{"formula": "adsorbate-free MgO(100)", "case": "reaction Mg* + 2 HCl(g) + 2 CO(g) → Mg vacancy holding 2 H + MgCl2(CO)2(g) at a top Mg atom (originally bonded to 5 O), 1.41 nm² slab cell", "xc": "r2SCAN+rVV10", "remark": "not checked against measurements", "overall reaction energy per atom removed [eV]": 0.12}
{"formula": "the gas-phase reaction In(NEt2)3 + H2O → In(NEt2)2(OH) + HNEt2", "xc": "transition-state theory on PBE0-D3(BJ)", "remark": "not checked against measurements; the saddle lies below the separated products; the reactants first form a complex; the barrier from the reactants' complex may be much higher", "log10 of the rate per molecule in s⁻¹ under 100 Pa of the co-reactant (300 °C)": 6.2, "log10 of the rate per molecule in s⁻¹ under 100 Pa of the co-reactant (400 °C)": 5.6}
{"formula": "noncentrosymmetric orthorhombic Pca2₁ polymorph of HfO₂", "case": "monodomain (101) film at a biaxial strain of -1%, Voigt axes set with 1 on the long axis and 3 on the polarization vector counted from the fluorite structure", "xc": "r2SCAN", "remark": "not checked against measurements", "elastic constant C11 [GPa]": 415, "elastic constant C22 [GPa]": 418, "elastic constant C33 [GPa]": 415, "elastic constant C23 [GPa]": 139, "elastic constant C13 [GPa]": 122, "elastic constant C12 [GPa]": 165}
{"formula": "tetragonal (P42/nmc) Hf0.5Zr0.5O2 with Ce on 12.5% of the cation sites", "case": "clamped to the polar phase's (111) plane at -2% biaxial strain, in its own lowest orientation, one quasi-random Hf14Zr14Ce4O64 cell", "xc": "LDA", "remark": "the same calculation in r2SCAN+rVV10 missed its lab check", "mean static permittivity (at fixed strain)": 44.2, "static permittivity normal to the film (at fixed strain, with its fourfold axis at about 55° to the film's normal)": 62.5, "lowest principal static permittivity (at fixed strain)": 23.9, "middle principal static permittivity (at fixed strain)": 33.7, "highest principal static permittivity (at fixed strain)": 75.0}
{"formula": "germanium", "sg": "Fd-3m", "case": "Se_Ge at the (111) extrinsic stacking fault, q = 0", "xc": "r2SCAN (VASP)", "relaxation volume (far from the fault) [Å³]": 11.7}
{"formula": "bare (0001)-oriented ruthenium surface", "case": "surface Ru atom (bonded to 9 Ru, and to N of the adsorbate; 0.1 Å above the adsorbate-free surface's top heavy atom) beside the adsorbed product of the step NH3 → NH2* + H* (NH3 dissociates at a bond to H), surface concentration Γ = 0.99 nm⁻²", "xc": "r2SCAN on r2SCAN+rVV10 geometries", "remark": "the product may have lower forms", "Bader charge of Ru (ground state) [e]": 0.14, "Bader charge of Ru (with the core hole, counting its charge) [e]": -0.15}
{"formula": "amorphous InGaZnO4", "case": "O atom (bonded to 2 In and 2 Zn; 3.44 Å from the defect) at interstitial H (charge +1; as a hydroxyl; nearest metals Zn at 2.4 Å, In at 2.7 Å, In at 2.9 Å, Zn at 2.9 Å and In at 2.9 Å)", "xc": "r2SCAN", "remark": "not checked against measurements; a learned potential made the glass; includes a lasting rearrangement of the glass; without the cell's charged background, about 0.2 eV higher per unit of positive charge; with the core hole its sign may differ", "initial-state O 1s binding-energy shift (relative to its element's mean in the defect-free film) [eV]": 0.10, "initial-state O 1s binding-energy shift (relative to the same atom without the defect) [eV]": 0.21}
{"formula": "methylated amorphous SiO2 (a model of SiOCH), with 2.8 Si-CH3 and 1.4 OH per nm²", "case": "reaction Ru(tmm)(CO)3 → Ru(tmm)(CO)2* + CO (Ru(tmm)(CO)3 = tricarbonyl(trimethylenemethane)ruthenium) at a full inhibitor layer of acetic acid (bound by AcOH + OH* → C2H3O2* + H2O; 0.7 per nm²), 1.45 nm² cell", "xc": "r2SCAN+rVV10", "remark": "an unconfirmed saddle; one patch of a glass that a learned potential made; the slab may have a lower form", "reacting Ru-O distance at the transition state [Å]": 2.71, "reacting Ru-C distance at the transition state [Å]": 2.79}
{"formula": "an isolated pair of neutral N and Sb atoms", "case": "lowest electronic state found", "xc": "scalar-relativistic r2SCAN", "highest occupied orbital energy (0.45 Å apart) [eV]": -3.49, "highest occupied orbital energy (0.5 Å apart) [eV]": -3.37, "highest occupied orbital energy (0.6 Å apart) [eV]": -2.83, "highest occupied orbital energy (0.7 Å apart) [eV]": -2.46, "highest occupied orbital energy (0.8 Å apart) [eV]": -2.88, "highest occupied orbital energy (0.9 Å apart) [eV]": -3.13}
{"formula": "clean Si(001)-2×1", "case": "band of the Si-Si stretch of SiH2 bonded to two Si (mixed with the motion of the slab's own bonds; Si-Si stretch of SiH2 bonded to Si; one mode per cell) at the reacting site after the step Si2H6(g) → Si2H5* + H* (at the two atoms of one dimer (bare Si and bare Si)), 2.4 nm² cell", "xc": "r2SCAN+rVV10", "remark": "the product may have lower forms", "harmonic wavenumber [cm-1]": 460}
{"formula": "HfF(H₂O)₇³⁺ (aq)", "case": "CN 8 dodecahedron, mult. = 1", "xc": "ωB97M-V/SMD//B3LYP-D4 with no outer waters", "intrinsic atomic orbital charge on Hf [e]": 1.88, "intrinsic atomic orbital charge on the F ligand [e]": -0.54, "mean intrinsic atomic orbital charge per water ligand [e]": 0.24, "intrinsic atomic orbital charge on the most positive H [e]": 0.455}
{"formula": "amorphous In-Ga-Zn-O (In:Ga:Zn = 5:1:3)", "case": "O atom (bonded to 3 In and 1 Zn; 2.69 Å from the defect) at an O vacancy (charge 0; the missing O was bonded to 2 In, 1 Ga and 1 Zn; nearest metals Ga at 1.8 Å, In at 2.1 Å, In at 2.1 Å, Zn at 2.5 Å and Ga at 3.5 Å)", "xc": "HSE06 on r2SCAN geometries", "remark": "such values missed their lab check; a learned potential made the glass", "quadrupole coupling C_Q of ¹⁷O [MHz]": -3.49}
{"formula": "gas-phase reaction PbEt → Pb + Et", "xc": "ωB97M-V//PBE0-D3(BJ)", "remark": "spin-orbit coupling is treated only roughly", "bond dissociation enthalpy at 298 K [kJ/mol]": 121.9, "Gibbs energy of reaction at 298 K and 1 bar [kJ/mol]": 88, "Gibbs energy of reaction at 500 K and 1 bar [kJ/mol]": 65, "Gibbs energy of reaction at 700 K and 1 bar [kJ/mol]": 42}
{"formula": "bare TiN(100)", "case": "C atom (bonded to 2 N, and to Ti of the surface) of intact adsorbed 1,3-dimethylimidazol-2-ylidene, coverage 0.86 per nm²", "xc": "RPBE ΔSCF on r2SCAN+rVV10 geometries", "remark": "its lab check passed, but had no case like this; the hole is probably overscreened in this small cell", "core-level C 1s binding energy (from the Fermi level, calibrated to one measured line) [eV]": 285.68}
{"formula": "gas-phase dissociative ionization e⁻ + BMe(NEt2) → B(NEt2)⁺ + CH3 + 2 e⁻", "xc": "r2SCAN-D4//ωB97X-D3(BJ)", "remark": "not checked against measurements", "thermochemical threshold energy at 0 K [eV]": 10.61}
{"formula": "the gas-phase reaction Al2(N(CH3)2)6 → 2 Al(N(CH3)2)3", "xc": "RPBE//PBE0-D3(BJ)", "remark": "not checked against measurements", "dissociation enthalpy at 298 K [kJ/mol]": 72.9}
{"formula": "unmodified α-Al₂O₃(0001) surface", "case": "reaction Al* + Hacnac(g) → Al(acnac)* + H* (on O) (acnac = 4-iminopent-2-en-2-olate) at a top Al atom (originally bonded to 3 O), 1.37 nm² slab cell", "xc": "HSE06-D3(BJ)//r2SCAN+rVV10", "remark": "not checked against measurements", "reaction energy of the ligand's uptake [eV]": -3.19}
{"formula": "cobalt disilicide", "case": "(110) facet, fluorite structure, unreconstructed, vicinal to (111), terraces terminated by a complete Si-Co-Si trilayer, third most stable edge termination in PBEsol at mid-range chemical potentials, lowest-coordinated atom 4-fold Co, Si deficit of 1 per period relative to bulk plus terraces", "xc": "PBEsol", "remark": "not checked against measurements", "surface energy (chemical potentials midway between the pure elements' limits) [J/m2]": 2.8}
{"formula": "atom of silicon replacing scandium at the coincidence interface joining the (111) face of Al₃Sc to the (0001) face of ruthenium", "case": "one solute per 0.87 nm² of interface, lattice-matched at 3:13 surface cells with a 16.1° twist, mismatch strain of 2.7% and 2.7% taken up by Ru", "xc": "r2SCAN", "remark": "not checked against measurements; an idealized interface, with no sites tried inside the Ru; the conductor would break within itself first", "free-surface segregation energy from a substitutional site in bulk Al3Sc (negative if bound) (solute on the Ru fracture surface) [eV]": -2.09}
{"formula": "zinc monoxide", "case": "Li_Zn center, q = -1", "xc": "HSE06", "on-site force constant of Li (softest direction) [eV/Å²]": 4.2, "on-site force constant of Li (intermediate direction) [eV/Å²]": 4.5, "on-site force constant of Li (stiffest direction) [eV/Å²]": 4.5}
{"formula": "the gas-phase dissociative ionization e⁻ + ZnMe(SMe) → ZnMe + SMe⁺ + 2 e⁻", "xc": "r2SCAN-D4//ωB97X-D3(BJ)", "remark": "not checked against measurements", "thermochemical threshold energy at 0 K [eV]": 12.38}
{"formula": "reactant complex (RC) of the oxidative addition PtCl₂(CO)(g) + N₂H₄(g) → Pt(NH₂)₂Cl₂(CO)(g)", "case": "total electron spin 0", "xc": "PW6B95-D3(BJ)//ωB97X-D3(BJ)", "remark": "not checked against measurements", "enthalpy at 298 K relative to the separated reactants [kJ/mol]": -204.7}
{"formula": "amorphous In-Zn oxide (In:Zn = 1:3)", "case": "O atom (of a hydroxyl; neighbours Zn at 1.98 Å (which has 4 O), In at 2.28 Å (5 O); H at 0.987 Å; 0.99 Å from the defect) at interstitial H (charge +1; as a hydroxyl; nearest metals Zn at 2.3 Å, In at 2.7 Å, Zn at 2.7 Å, Zn at 2.8 Å and In at 2.8 Å), 1 eV broadening, energy scale calibrated to ZnO's measured peak", "xc": "r2SCAN with half a core hole", "remark": "such values missed their lab check; a learned potential made the glass", "onset of the O K-edge absorption (where the cross-section reaches 0.25 Mb) [eV]": 532.76, "centroid of the O K-edge absorption (over 528 to 548 eV) [eV]": 539.76, "peak energy of the O K-edge absorption (1st of 2 peaks) [eV]": 534.3, "peak energy of the O K-edge absorption (2nd of 2 peaks) [eV]": 539.6}
{"formula": "Hf in place of one Mo atom 0.6 Å below the Si-terminated Mo3Si(110) surface", "xc": "RPBE on rescaled rev-vdW-DF2 geometries", "remark": "the same calculation in rev-vdW-DF2 missed its lab check on pure metals", "substitution energy (Hf taken from solid Hf, Mo returned to solid Mo) [eV]": -1.05, "segregation energy (from the like site 4.1 Å deep, negative if this site is favored) [eV]": -1.01}
{"formula": "CH3CH2CH2CH adsorbed on Si-terminated ZrSi2(021) (axes c < a < b)", "xc": "rev-vdW-DF2", "net Bader charge on the adsorbate [e]": -1.05, "work function change on adsorption (one adsorbate per 0.92 nm²) [eV]": -0.33, "highest harmonic wavenumber of the adsorbate [cm-1]": 3002}
{"formula": "PtF on the Si-terminated PtSi(011) surface (axes b < a < c)", "xc": "rev-vdW-DF2", "remark": "some starts fell apart, so it may be short-lived", "shortest bond from adsorbate Pt to surface Si [Å]": 2.29, "shortest bond from adsorbate Pt to surface Pt [Å]": 2.83, "Pt-F bond length within the adsorbate [Å]": 1.94}
{"formula": "tetragonal (P42/nmc) ZrO₂ co-doped with La on 6.25% and Al on 6.25% of the cation sites, with compensating vacancies on 3.12% of the O sites", "case": "zero stress, one Zr₂₈La₂Al₂O₆₂ special quasirandom structure (SQS)", "xc": "r2SCAN+rVV10", "remark": "this method missed its lab check; the polar phase is strongly distorted; the tetragonal cell is distorted, and is tetragonal only on average", "energy relative to the polar Pca21 phase [meV per formula unit]": -57.0}
{"formula": "SiF₂_ads on molybdenum (321)", "xc": "optB88-vdW//rev-vdW-DF2", "remark": "the same calculation in rev-vdW-DF2 missed its lab check", "adsorption energy (negative if bound) [eV]": -2.87, "formation energy (against HF(g), SiH4(g) and H2(g)) [eV]": -4.06}
{"formula": "B3-type AlN with cation-site occupancies of 25% Ca and 25% Hf", "case": "zero stress, one Al₂₄Ca₁₂Hf₁₂N₄₈ special quasirandom structure (SQS)", "xc": "r2SCAN+rVV10", "remark": "not checked against measurements", "lattice constant a [Å]": 4.716}
{"formula": "β-Si₃N₄(0001) with mixed NH₂ (6.0 per nm²) and NH (6.0 per nm²) termination", "case": "reaction N-Ti(NMe2)3* + NH3 → N-Ti(NH2)(NMe2)2* + HNMe2 (co-reactant's ligand exchange; following N-H* + Ti(NMe2)4 → N-Ti(NMe2)3* + HNMe2; the grafted Ti is bonded to one NH of the surface), in-plane supercell area 1.50 nm²", "xc": "ωB97M-V//r2SCAN+rVV10", "remark": "r2SCAN+rVV10 missed its lab check on barriers", "activation barrier (from the adsorbed state) [eV]": 0.94, "transition-state energy (relative to the separated reactants) [eV]": 0.59, "reverse barrier (from the adsorbed products) [eV]": 0.35}
{"formula": "amorphous InGaO_x (In/Ga = 3/1)", "case": "O atom (bonded to 3 In and 1 Ga; 2.80 Å from the defect) at an O vacancy holding one H (charge -1; as H on metal; the missing O was bonded to 1 In and 2 Ga; nearest metals Ga at 1.7 Å, Ga at 1.9 Å, In at 2.0 Å, In at 3.2 Å and Ga at 3.2 Å)", "xc": "HSE06 on r2SCAN geometries", "remark": "such values missed their lab check; a learned potential made the glass; it may ionize in a larger cell; metals trap two of the electrons, and in HSE06 such forms are almost never as stable as charge +1", "quadrupole coupling C_Q of ¹⁷O [MHz]": -1.61}
{"formula": "Th3P4-type La₃Te₄", "case": "DFT-r2SCAN optimised crystal structure", "xc": "HSE06 + Boltzmann transport with a constant mean free path", "remark": "the same calculation in r2SCAN missed its lab check; without dispersion, so weakly bound layers or chains may lie too far apart", "apparent carrier density from the size of the mean Hall coefficient at 295 K [×10²² cm⁻³]": 0.440, "Hall mobility at 295 K per nm of mean free path [cm²/(V s)]": 4.89}